First-principles data

At the PBEsol on rescaled r2SCAN geometries level, the substitutional-interstitial Cu-H pair (Cu on the Ru site) in Ru in P6<sub>3</sub>/mmc (cell with 96 lattice sites, defect–defect distance 3.28 Å, 3 bridging host atoms, H 6-fold coordinated to Ru) (remark: not checked against measurements) shows a binding energy of the complex (positive if association is favoured) of 0.041 eV. According to HSE06+D3(BJ), interstitial H near the interface of amorphous SiO2 on monolayer MoS2 (5.1 Å into the amorphous SiO2 from interface 2, bonded to 1 O at charge +1, bonded to 1 Si at charge -1) (remark: one site in one model; one charge is only metastable; its depth differs with its charge; this method missed its lab check) has an E<sub>t</sub> − E<sub>V</sub> (+1/0, ML MoS<sub>2</sub>) of 2.45 eV, a depth of the (+1/0) trap level below the conduction band edge of monolayer MoS<sub>2</sub> of -0.33 eV, a (+1/0) charge transition level above the a-SiO<sub>2</sub> VBM of 5.20 eV and a (+1/0) charge transition level below the CBM of amorphous SiO<sub>2</sub> of 2.28 eV.